[r²SCAN+U] K4MnF6 (space group No. 167): bulk modulus = 36 GPa
[r2SCAN] ScNb2O6 (space group No. 136): bulk modulus = 213 GPa
[r²SCAN+U+rVV10] Li2SnV3O8 (space group No. 9): bulk modulus = 153 GPa
[r2SCAN] MgB2O4 (space group No. 60): bulk modulus = 72 GPa
[r²SCAN+rVV10] Al5O6(BO3) (space group No. 36): bulk modulus = 176 GPa; vs expt.: bulk modulus = 148 GPa (ceramic, 99% dense)
[r2SCAN] V2RuN (space group No. 194): bulk modulus = 289 GPa
[r2SCAN] Li2ZrS3 (space group C2/m): bulk modulus = 51 GPa
[PBEsol] Zr3Ni4Sb4 (space group No. 121): bulk modulus = 121 GPa
[r2SCAN] La3CoCu (space group No. 2): bulk modulus = 38 GPa
[PBEsol] ScZr2N (space group Cmmm): bulk modulus = 109 GPa
[r2SCAN] Ti3AlO (space group Cmcm): bulk modulus = 155 GPa
[r²SCAN+rVV10] ordered InTe0.5Se0.5 (space group No. 187): bulk modulus = 25 GPa
[r²SCAN+rVV10] KNa2ScI6 (space group No. 146): bulk modulus = 16 GPa
[r2SCAN] Hf6FeGa2 (space group No. 189): bulk modulus = 119 GPa
[PBEsol] Sm2FeGe4 (space group No. 38): bulk modulus = 91 GPa
[r2SCAN] ordered BeGeAs0.5P1.5 (space group No. 5): bulk modulus = 87 GPa